Simulation summary

TiNbCr₄ in F4̄3m, no. 216 was studied in DFT (r2SCAN), where its Ti 3d PDOS at EF (states/eV/Ti atom) equals 0.40, its Nb 4d PDOS at EF (states/eV/Nb atom) equals 0.30 and its Cr 3d PDOS at EF (states/eV/Cr atom) equals 0.57. La₃Ni₃Ir in Cmcm, no. 63 was studied in DFT (r2SCAN), where its La 5d PDOS at EF (states/eV/La atom) equals 0.58, its La 4f PDOS at EF (states/eV/La atom) equals 0.056, its Ni 3d PDOS at EF (states/eV/Ni atom) equals 0.54 and its Ir 5d PDOS at EF (states/eV/Ir atom) equals 0.63. Within DFT (r2SCAN), Pt2NiGe in I4/mcm is found to have a Pt 5d PDOS at EF (states/eV/Pt atom) of 0.18, a Ni 3d PDOS at EF (states/eV/Ni atom) of 0.38, a Ge 4s PDOS at EF (states/eV/Ge atom) of 0.005 and a Ge 4p PDOS at EF (states/eV/Ge atom) of 0.050. Within DFT (r2SCAN), MoCr₄Ru in F4̄3m, no. 216 is found to have a Mo 4d PDOS at EF (states/eV/Mo atom) of 1.03, a Cr 3d PDOS at EF (states/eV/Cr atom) of 0.82 and a Ru 4d PDOS at EF (states/eV/Ru atom) of 1.17. Within DFT (r2SCAN), Nb₄AlB in P4/mcc, no. 124 is found to have a Nb 4d PDOS at EF (states/eV/Nb atom) of 0.68, an Al 3p PDOS at EF (states/eV/Al atom) of 0.13 and a B 2p PDOS at EF (states/eV/B atom) of 0.14. Within DFT (r2SCAN), BaGaN in C2/m, no. 12 is found to have a Ba 5d PDOS at EF (states/eV/Ba atom) of 0.22, a Ga 4s PDOS at EF (states/eV/Ga atom) of 0.010, a Ga 4p PDOS at EF (states/eV/Ga atom) of 0.26 and a N 2p PDOS at EF (states/eV/N atom) of 0.21. LaRu₂Al₃ in Cmcm, no. 63 was studied in DFT (r2SCAN), where its La 5d PDOS at EF (states/eV/La atom) equals 0.74, its La 4f PDOS at EF (states/eV/La atom) equals 0.084, its Ru 4d PDOS at EF (states/eV/Ru atom) equals 0.93 and its Al 3p PDOS at EF (states/eV/Al atom) equals 0.29. Within r2SCAN+rVV10, CrSeS in P2₁/m, no. 11 is found to have a Cr 3d PDOS at EF (states/eV/Cr atom) of 0.57, a Se 4p PDOS at EF (states/eV/Se atom) of 0.49 and a S 3p PDOS at EF (states/eV/S atom) of 0.39. Within DFT (r2SCAN), Mg₆Ag₁₀Zn in P3̄1m, no. 162 is found to have an Ag 4d PDOS at EF (states/eV/Ag atom) of 0.033 and a Zn 3d PDOS at EF (states/eV/Zn atom) of 0.003. Sc₁₀Ga₃Sb₃ in P6̄2m, no. 189 was studied in DFT (r2SCAN), where its Sc 3d PDOS at EF (states/eV/Sc atom) equals 0.76, its Ga 4s PDOS at EF (states/eV/Ga atom) equals 0.004, its Ga 4p PDOS at EF (states/eV/Ga atom) equals 0.17, its Sb 5s PDOS at EF (states/eV/Sb atom) equals 0.007 and its Sb 5p PDOS at EF (states/eV/Sb atom) equals 0.054. Pd7AsP2 in I4/mmm was studied in DFT (r2SCAN), where its Pd 4d PDOS at EF (states/eV/Pd atom) equals 0.39, its As 4s PDOS at EF (states/eV/As atom) equals 0.11, its As 4p PDOS at EF (states/eV/As atom) equals 0.55 and its P 3p PDOS at EF (states/eV/P atom) equals 0.49. CaY₂ScBi₄ in P2/m, no. 10 was studied in r2SCAN+rVV10, where its Ca 3d PDOS at EF (states/eV/Ca atom) equals 0.22, its Y 4d PDOS at EF (states/eV/Y atom) equals 0.20, its Sc 3d PDOS at EF (states/eV/Sc atom) equals 0.23, its Bi 6s PDOS at EF (states/eV/Bi atom) equals 0.003 and its Bi 6p PDOS at EF (states/eV/Bi atom) equals 0.42. Within DFT (r2SCAN), Ta₂VIr in P4₂/mmc, no. 131 is found to have a Ta 5d PDOS at EF (states/eV/Ta atom) of 0.33, a V 3d PDOS at EF (states/eV/V atom) of 0.71 and an Ir 5d PDOS at EF (states/eV/Ir atom) of 0.23. Ca3MgIn in Cmcm was studied in DFT (r2SCAN), where its Ca 3d PDOS at EF (states/eV/Ca atom) equals 0.51, its In 5s PDOS at EF (states/eV/In atom) equals 0.014 and its In 5p PDOS at EF (states/eV/In atom) equals 0.64. RhPd₂Al₂ in Cmmm, no. 65 was studied in DFT (r2SCAN), where its Rh 4d PDOS at EF (states/eV/Rh atom) equals 0.10, its Pd 4d PDOS at EF (states/eV/Pd atom) equals 0.13 and its Al 3p PDOS at EF (states/eV/Al atom) equals 0.14. Within DFT (r2SCAN), Pb₂AuNpO₈ in C2/m, no. 12 is found to have a Pb 6s PDOS at EF (states/eV/Pb atom) of 0.25, a Pb 6p PDOS at EF (states/eV/Pb atom) of 0.017, an Au 5d PDOS at EF (states/eV/Au atom) of 0.15, a Np 6d PDOS at EF (states/eV/Np atom) of 0.021, a Np 5f PDOS at EF (states/eV/Np atom) of 0.33 and an O 2p PDOS at EF (states/eV/O atom) of 0.084. NaSr3PtO6 in R-3c was studied in DFT (r2SCAN), where its Sr 4d PDOS at EF (states/eV/Sr atom) equals 0.056, its Pt 5d PDOS at EF (states/eV/Pt atom) equals 1.61 and its O 2p PDOS at EF (states/eV/O atom) equals 0.45. Within DFT (r2SCAN), Sc₃V₂Si₃ in P6₃/mcm, no. 193 is found to have a Sc 3d PDOS at EF (states/eV/Sc atom) of 0.37, a V 3d PDOS at EF (states/eV/V atom) of 0.39 and a Si 3p PDOS at EF (states/eV/Si atom) of 0.072. Mg3ZrFe8 in R3m was studied in DFT (r2SCAN), where its Zr 4d PDOS at EF (states/eV/Zr atom) equals 0.67 and its Fe 3d PDOS at EF (states/eV/Fe atom) equals 0.75. Sr2CaN in Immm was studied in r2SCAN+rVV10, where its Sr 4d PDOS at EF (states/eV/Sr atom) equals 0.55, its Ca 3d PDOS at EF (states/eV/Ca atom) equals 0.34 and its N 2p PDOS at EF (states/eV/N atom) equals 0.12. Within DFT (r2SCAN), ZrNbAl6 in P4/mmm is found to have a Zr 4d PDOS at EF (states/eV/Zr atom) of 0.55, a Nb 4d PDOS at EF (states/eV/Nb atom) of 0.65 and an Al 3p PDOS at EF (states/eV/Al atom) of 0.076. LaZnGa₂ in Cmcm, no. 63 was studied in DFT (r2SCAN), where its La 5d PDOS at EF (states/eV/La atom) equals 0.56, its La 4f PDOS at EF (states/eV/La atom) equals 0.11, its Zn 3d PDOS at EF (states/eV/Zn atom) equals 0.013, its Ga 4s PDOS at EF (states/eV/Ga atom) equals 0.061 and its Ga 4p PDOS at EF (states/eV/Ga atom) equals 0.29. ZrRh in Cmcm was studied in DFT (r2SCAN), where its Zr 4d PDOS at EF (states/eV/Zr atom) equals 0.83 and its Rh 4d PDOS at EF (states/eV/Rh atom) equals 0.29. Within DFT (r2SCAN), Ba₂Mg₆In₃ in P6̄2m, no. 189 is found to have a Ba 5d PDOS at EF (states/eV/Ba atom) of 0.80, an In 5s PDOS at EF (states/eV/In atom) of 0.026 and an In 5p PDOS at EF (states/eV/In atom) of 1.13.